{"compound": "Rh3IrGe4 (10-1)", "space_group": "Pm, No. 6", "system": "Ge termination above Ge and 2 Rh", "method": "DFT-r2SCAN", "E_vac − E_F [eV]": 4.84}
{"compound": "Au4In (001)", "space_group": "C2/m, No. 12", "system": "In termination above Au", "method": "DFT-r2SCAN", "E_vac − E_F [eV]": 4.36}
{"compound": "HfCo3B2 (10-11)", "space_group": "P6/mmm, No. 191", "system": "Co termination above B", "method": "DFT-r2SCAN", "E_vac − E_F [eV]": 4.62}
{"compound": "TaMnSi", "space_group": "P-62m", "system": "(11-21) surface, ending in MnSi over Ta", "method": "DFT-r2SCAN", "E_vac − E_F [eV]": 4.42}
{"compound": "CoIr3 (001)", "space_group": "I4/mmm, No. 139", "system": "CoIr termination above 2 Ir", "method": "DFT-r2SCAN", "E_vac − E_F [eV]": 5.22}
{"compound": "MgAl7 (111)", "space_group": "Fm-3m, No. 225", "system": "4 Al termination above MgAl3", "method": "DFT-r2SCAN", "E_vac − E_F [eV]": 4.07}
{"compound": "Hf3Zn3N (110)", "space_group": "Fd-3m, No. 227", "system": "Hf2Zn3N termination above Zn", "method": "DFT-r2SCAN", "E_vac − E_F [eV]": 3.66}
{"compound": "Y8CoIn3", "space_group": "P63mc", "system": "(0001) surface, ending in 3 Y over Y", "method": "DFT-r2SCAN", "E_vac − E_F [eV]": 2.85}
{"compound": "BaPd3Cu2 (10-11)", "space_group": "P6/mmm, No. 191", "system": "half a plane of Cu termination above Pd", "method": "DFT-r2SCAN", "E_vac − E_F [eV]": 4.12}
{"compound": "Cu3Au-type NiPt3 (110)", "system": "2 Pt termination above NiPt", "method": "DFT-r2SCAN", "E_vac − E_F [eV]": 5.01}
{"compound": "ScRuSn (103)", "space_group": "I4/mmm, No. 139", "system": "half a plane of Ru termination above Sc", "method": "DFT-r2SCAN", "E_vac − E_F [eV]": 3.43}
{"compound": "Zr4NbGa3", "space_group": "I4/mcm", "system": "(100) surface, ending in Zr over Ga", "method": "DFT-r2SCAN", "E_vac − E_F [eV]": 3.73}